DFT results

When a substrate-free TiO2 film (tetragonal rutile, P42/mnm) with (110) orientation and 6 layers of cations (unpassivated slab, 2×1 in-plane supercell, 2 Lu in place of Ti and 1 missing O per 38 Å², dopants in the second cation plane) is calculated with LDA on r²SCAN+rVV10 geometries (remark: the same calculation in r2SCAN+rVV10 missed its lab check), the E(Lu at site) − E(Lu at mid-film), negative if favorable is -0.376 eV per Lu.

When a free-standing (-111) film of 6 cation layers cut from monoclinic (P21/c) HfO2 (bare, doped with 2 Lu for Hf and 1 O vacancy per 44 Å² cell, dopants in the second cation layer) is calculated with PBEsol on r²SCAN+rVV10 geometries (remark: the same calculation in r2SCAN+rVV10 missed its lab check; includes a move of the O vacancy to the surface), the E(Lu at site) − E(Lu at mid-film), negative if favorable is -0.483 eV per Lu.